First-principles data

| Formula | Space group | Case | Method | Remark | Result |
|---|---|---|---|---|---|
| InGa3O6 (indium gallium oxide) | P-1 | silver in an interstitial position | a hydrogen-like model (on r2SCAN's band mass) | a hydrogen-like estimate | defect's donor level, below the conduction-band bottom 0.03 eV |
| MgHgTe2 (magnesium mercury telluride) | R3m | beryllium in an interstitial position | r2SCAN+rVV10, against HSE06's band edges | - | defect's donor level, below the conduction-band bottom 0.25 eV; defect's deepest level, from the nearer band edge 0.25 eV |
| InSiTe3 | P-31m | oxygen in an interstitial position | r2SCAN+rVV10, against HSE06's band edges | - | defect's donor level, below the conduction-band bottom 0.79 eV; defect's acceptor level, above the valence-band top 0.73 eV; defect's deepest level, from the nearer band edge 0.23 eV |
| α-aluminum oxide | - | substitutional rhodium impurity at the aluminum site | r2SCAN, against HSE06's band edges | - | defect's donor level, below the conduction-band bottom 6.15 eV; defect's acceptor level, above the valence-band top 5.58 eV; defect's deepest level, from the nearer band edge 2.51 eV; peak of the defect's emission 4.08 eV; defect's classical barrier to capture 2.78 eV |
| Ag3SbS4 | Pmn2_1 | substitutional tungsten impurity at the antimony site | a hydrogen-like model (on r2SCAN's band mass) | a hydrogen-like estimate | defect's donor level, below the conduction-band bottom 0.02 eV; defect's deepest level, from the nearer band edge 0.02 eV |
| ZnSiO3 | Ibam | interstitial H | r2SCAN, against HSE06's band edges | relaxed again into space group Pbca, with a volume 21% smaller than its try's | defect's donor level, below the conduction-band bottom 1.32 eV; defect's acceptor level, above the valence-band top 4.21 eV; defect's deepest level, from the nearer band edge 1.32 eV; formation energy of interstitial H⁺ at the valence-band top, from H2 gas -2.11 eV |
| Hg4BeSe5 (mercury beryllium selenide) | I-4 | beryllium interstitial | a hydrogen-like model (on r2SCAN+rVV10's band mass) | a hydrogen-like estimate | defect's donor level, below the conduction-band bottom 0.00 eV; defect's deepest level, from the nearer band edge 0.01 eV |
| Cd2Ge2AsP3 | C2 | fluorine in an interstitial position | r2SCAN, against HSE06's band edges | - | defect's donor level, below the conduction-band bottom 0.88 eV; defect's acceptor level, above the valence-band top 0.47 eV; defect's deepest level, from the nearer band edge 0.47 eV |